Simulation summary

HSEsol gives Si6Ge5C [No. 157] a theoretical bandgap of 0.66 eV.

HSE06 predicts that N_O (site 2 of 7) in BaCoP2O7 [No. 2] (7.14% N) has a theoretical largest energy gap near the Fermi level of 2.657 eV, a net spin magnetisation per cell of 7 μB and a maximum atom-resolved spin moment of 2.894 μB.

r²SCAN gives Nb substituting for V (site 1 of 4) in V2O3F3 [P1] (1 in 12) a length of lattice vector a of 5.173 angstrom, a cell length b of 5.270 angstrom, a unit-cell parameter c of 8.939 angstrom, an average distance from the impurity site to the 5 nearest atoms of 1.930 angstrom and a relative change in volume per atom of 1.027 %.

PET-OMat-S (machine-learned potential) predicts that BAl3Sb2As2 [Cmm2] has a mean atomic volume of 23.9 Å3/atom.

GGA-PBEsol predicts that the FePdNi (100) surface [No. 107] (3.9 Å film) has a net spin moment of 1.36 μB per atom.

r²SCAN predicts that PtSe2 [No. 205] has an isotropic Poisson ratio (VRH) of 0.356, a longitudinal wave velocity of the polycrystalline aggregate of 4.217 km/s, a speed of sound (shear waves, polycrystal) of 1.996 km/s and a Debye temperature from elastic constants of 247.4 K.

HSE06 predicts that NdTeCl [No. 129] has a maximum atom-resolved spin moment of 2.864 μB.

BEEF-vdW gives V_Y^{0} (site 1 of 3) in MgY3Ag4 [No. 123] (32-atom cell, from the pure elements) (remark: doubtful: it includes the strain energy of another functional's geometry) a defect formation enthalpy ΔH_f of 1.44 eV.